According to r²SCAN, the (10-1) surface of Nb3NiSi3 (C2/m) (no spin) has a work function of 4.14 eV.
According to r²SCAN, Nb8GaC4 (C2/m) has a density of 7.72 g/cm³, an energy above competing phases of 82 meV/atom, a cohesive energy of 7.05 eV/atom and a states at Fermi level of 0.50 per eV per atom.
According to r²SCAN, ThCa₆O₈ (Fm3̄m) has a lattice thermal conductivity along a at 300 K by the Boltzmann equation in r2SCAN of 4.68 W/(m K), a lattice thermal conductivity along b at 300 K by the Boltzmann equation in r2SCAN of 4.68 W/(m K), a lattice thermal conductivity along c at 300 K by the Boltzmann equation in r2SCAN of 4.68 W/(m K), a free path beyond which half of the heat is carried at 300 K by the Boltzmann equation in r2SCAN of 39.7 nm, a mean lattice thermal conductivity with one isotope of each element at 300 K by the Boltzmann equation in r2SCAN of 4.69 W/(m K) and a share of the heat-carrying phonons' scattering that is by four-phonon collisions at 300 K by the Boltzmann equation in r2SCAN of 9.5 %.
At the r2SCAN+rVV10 level, GaNaS₂ (I4̄2d) shows a computed band gap of 3.25 eV.
At the r2SCAN+U level, Mo₂Ba₃O₇ (I4/mmm) shows a computed least direct gap of 0.66 eV.
At the AMSET without the carriers' screening of phonons (r2SCAN's bands fitted to HSE06's, with spin-orbit coupling) level, AlCd₂CuS₄ (I4̄) (temperature: 600, bands: hse06, carriers: holes, doping: 19) shows a mobility of holes at 600 K by AMSET of 4 cm²/(V s), a mobility of holes at 600 K by AMSET along the second-best axis of 5 cm²/(V s), a share of polar phonons in the pure crystal's scattering of holes at 600 K of 95 %, a rate at which polar phonons scatter holes in the pure crystal at 600 K of 255.0 per ps, a mobility with 10¹⁹ holes per cm³ at 600 K by AMSET of 4 cm²/(V s) and a conductivity with 10¹⁹ holes per cm³ at 600 K by AMSET of 6 S/cm.
At the Boltzmann equation in r2SCAN level, ordered MgSnAs₁.₅P₀.₅ (C2) shows a share of the lattice thermal conductivity that is tunnelling between modes at 300 K by the Boltzmann equation in r2SCAN of 0.48 %, a ratio of the best direction's lattice thermal conductivity to the worst's at 300 K by the Boltzmann equation in r2SCAN of 1.18, a lattice thermal conductivity in its worst direction at 300 K by the Boltzmann equation in r2SCAN of 11.92 W/(m K), a mean width of the phonons, as a share of their frequency, at 300 K by the Boltzmann equation in r2SCAN of 0.82 %, a mean lattice thermal conductivity at 300 K by the Boltzmann equation in r2SCAN of 12.76 W/(m K) and a mean lattice thermal conductivity in r2SCAN at 300 K in grains of 20 nm of 2.35 W/(m K).
At the r2SCAN+U level, Zn5O2(AsO4)2 (P-1) shows a computed band gap of 2.17 eV.